Simulation summary

- Mo₂S₃Te [P3m1, No. 156], Sb-for-Te substitution, 1 in 4: PBE+D3(BJ) substitution energy 0.88 eV
- PdAu [P4/nmm, No. 129], Ga-for-Pd substitution, 1 in 16: LAK (remark: doubtful: it includes the strain energy of another functional's geometry) substitution energy -1.44 eV
- In3Ga3P2As4 [P2], Si substituting for P, 1 in 4: PBE+D3 (remark: doubtful: it includes the strain energy of another functional's geometry) substitution energy 1.48 eV
- 1T-hafnium diselenide, P-for-Se substitution, 1 in 18: SCAN (remark: doubtful: it includes the strain energy of another functional's geometry) substitution energy 2.07 eV
- PbCdSSe [P3m1, No. 156], Ag-for-Cd substitution, 1 in 9: rev-vdW-DF2 (remark: doubtful) substitution energy 1.05 eV
- indium (In) [Fm-3m, No. 225], substitutional Cd dopant, 1 in 27: PBE+D4 (remark: doubtful: it includes the strain energy of another functional's geometry) substitution energy 0.12 eV
- WMoSe₂S₂ [P-6m2, No. 187], Ta-for-W substitution, 1 in 4: PBE (remark: doubtful: it includes the strain energy of another functional's geometry) substitution energy -0.99 eV
- ZrTaC2 [R-3m], P substituting for C, 1 in 14: RPBE (remark: doubtful: it includes the strain energy of another functional's geometry) substitution energy 1.21 eV
- InGaMgO4 [R3m], Pb substituting for In, 1 in 4: r²SCAN+rVV10 (remark: doubtful: it includes the strain energy of another functional's geometry) substitution energy 2.76 eV
- Si₇Ge₅N₁₆ [P1, No. 1], Sb-for-Ge substitution (site 1 of 5), 1 in 5: MACE-MPA-0 (machine-learned potential) substitution energy 2.65 eV
- alpha-cesium antimony chloride [P321, No. 150], As-for-Sb substitution, 1 in 4: MACE-MPA-0 (machine-learned potential) substitution energy 0.75 eV
- vanadium disilicide (VSi₂) [P3₁12, No. 151], As-for-Si substitution, 1 in 18: r²SCAN+SOC (remark: doubtful: it includes the strain energy of another functional's geometry) substitution energy 0.64 eV
- w-boron nitride [P6₃mc, No. 186], C-for-N substitution, 1 in 18: PBEsol substitution energy 4.65 eV
- Mg₃NH₃ [Pm-3m, No. 221], Cu-for-Mg substitution, 1 in 12: PBEsol substitution energy 2.84 eV
- 3R-gallium selenide, Hg-for-Ga substitution (site 2 of 2), 1 in 14: LDA (remark: doubtful: it includes the strain energy of another functional's geometry) substitution energy 1.15 eV
- Na₃Ag₂Cl₅ [C2/m, No. 12], O-for-Cl substitution (site 1 of 3), 1 in 15: SevenNet-l3i5 (machine-learned potential) substitution energy 2.47 eV